{"compound": "NiSe2", "space_group": "P-3m1, no. 164", "method": "hybrid DFT (HSE06)", "N(E) within ~0.4 eV of EF [states/eV per atom]": 0.362}
{"compound": "Au2TaMg", "space_group": "P4/mmm, no. 123", "method": "DFT (LDA)", "remark": "doubtful: it includes the strain energy of another functional's geometry", "formation energy from the elements [eV atom⁻¹]": -0.3}
{"compound": "Zn3CaO4", "space_group": "Pm-3m, no. 221", "method": "DFT-PBEsol", "ρ_calc [g cm⁻³]": 5.798, "nearest-neighbor distance averaged over all atoms [angstrom]": 2.207, "unit-cell parameter a [angstrom]": 4.414, "average nearest-neighbor distance around Ca (CN = 6) [angstrom]": 2.207, "average nearest-neighbor distance around Zn (CN = 6) [angstrom]": 2.207}
{"compound": "AlPd6Ta", "space_group": "P4/mmm, no. 123", "method": "DFT (r2SCAN)", "formation energy from the elements [eV atom⁻¹]": -0.6}
{"compound": "LuY3Ba4O10", "space_group": "Cm, no. 8", "method": "hybrid DFT (HSE06)", "frequency of the highest optical mode at Γ in the computed cell [1/cm]": 650.6, "enthalpy of mixing ΔH_mix from the Ima2 end members Ba2Lu2O5 and Ba2Y2O5 [meV atom⁻¹]": -1.410}
{"compound": "Cs2CaClI3", "space_group": "Immm", "method": "DFT-PBEsol", "electron effective mass [mₑ]": 0.33}
{"compound": "MgZn4S4Te", "space_group": "R3m", "method": "PET-MAD-S 1.6+D3(BJ) (machine-learned potential)", "softest optical mode frequency at q = 0 (negative if unstable) [1/cm]": 39.67, "average κL at 300 K [W/(m·K)]": 11.32, "lattice thermal conductivity perpendicular to the c axis at 300 K [W/(m·K)]": 13.92, "c-axis lattice thermal conductivity at 300 K [W/(m·K)]": 6.124, "orientation-averaged phonon thermal conductivity at 300 K for isotopically pure material [W/(m·K)]": 11.81}
{"compound": "Mg2PbSiSb4", "space_group": "I-4", "system": "+1.6% biaxial strain in the (001) plane", "method": "hybrid DFT (HSE06)", "computed bandgap [eV]": 0.6}
{"compound": "Si2Te", "space_group": "Cmcm", "system": "at 8 GPa", "method": "SCAN+rVV10", "computed bandgap [eV]": 0.0}
{"compound": "GaAl2BN4", "space_group": "Pm", "method": "optPBE-vdW", "remark": "without LO-TO splitting", "maximum zone-center phonon frequency (no LO-TO splitting) [1/cm]": 870}
{"compound": "BaSrScNbO6", "space_group": "Cm", "method": "DFT-PBEsol", "direction-averaged optical dielectric constant": 5.115, "polarization-averaged long-wavelength refractive index": 2.262}
{"compound": "Ga3BP3Bi", "space_group": "Amm2, no. 38", "method": "DFT-PBEsol", "computed lowest direct bandgap [eV]": 0.369}
{"compound": "Zn5MgS2Te4", "space_group": "P3m1, no. 156", "method": "DFT (r2SCAN)", "volume [Å3/atom]": 26}
{"compound": "Rh5Cu", "space_group": "P4/mmm", "method": "vdW-DF2", "volume [Å3/atom]": 15}
{"compound": "AlZr2", "space_group": "I4/mcm, no. 140", "method": "AM05", "formation energy from the elements [eV atom⁻¹]": -0.3}
{"compound": "Pt2PdFe", "space_group": "P4/mmm, no. 123", "system": "+0.75% strain applied along the [110] axis", "method": "DFT-PBEsol", "remark": "without LO-TO splitting", "maximum zone-center phonon frequency (no LO-TO splitting) [1/cm]": 221}
{"compound": "Rb4ZnSb2", "space_group": "R-3m", "method": "PET-OMAD-S (machine-learned potential)", "softest optical mode frequency at q = 0 (negative if unstable) [1/cm]": 33.64, "average κL at 300 K [W/(m·K)]": 0.625, "lattice thermal conductivity perpendicular to the c axis at 300 K [W/(m·K)]": 0.665, "c-axis lattice thermal conductivity at 300 K [W/(m·K)]": 0.546, "orientation-averaged phonon thermal conductivity at 300 K for isotopically pure material [W/(m·K)]": 0.626}
{"compound": "CaNbSbO6", "space_group": "Cm", "method": "optPBE-vdW", "Hill-averaged shear modulus GH [GPa]": 46.73, "modulus of elasticity (Hill average) [GPa]": 119.8, "enthalpy of mixing ΔH_mix from the C2/m end members CaNb2O6 and CaSb2O6 [meV atom⁻¹]": 21.18, "isotropic Poisson ratio (VRH)": 0.282, "polycrystalline P-wave velocity [km s⁻¹]": 5.819, "vt (polycrystal) [km s⁻¹]": 3.208}
{"compound": "ZnFe3", "space_group": "P4/mmm, no. 123", "method": "r²SCAN+SOC", "N(E) within ~0.2 eV of EF [states/eV per atom]": 0.516, "largest on-site spin moment [Bohr magnetons]": 2.892, "largest orbital moment magnitude on any atom [Bohr magnetons]": 0.043}
{"compound": "Co3RuPd4Si4", "space_group": "I-42m", "method": "hybrid DFT (HSE06)", "formation energy from the elements [eV atom⁻¹]": -0.6}
{"compound": "NbWHfC3", "space_group": "P3m1", "method": "DFT-PBEsol", "formation energy from the elements [eV atom⁻¹]": 0.1}
{"compound": "CoNi2Ga3", "space_group": "P4/mmm", "method": "hybrid DFT (HSE06)", "N(E) within ~0.2 eV of EF [states/eV per atom]": 0.242}
{"compound": "Cd4Sr2Ba2Si3Ge", "space_group": "I4mm, no. 107", "method": "BLYP", "remark": "doubtful: it includes the strain energy of another functional's geometry", "formation energy from the elements [eV atom⁻¹]": -0.3}
{"compound": "Cs2PdH4", "space_group": "P42/mnm", "system": "+3.6% uniaxial strain along [001]", "method": "r²SCAN+D3(BJ)-ATM", "remark": "without LO-TO splitting", "maximum zone-center phonon frequency (no LO-TO splitting) [1/cm]": 1871}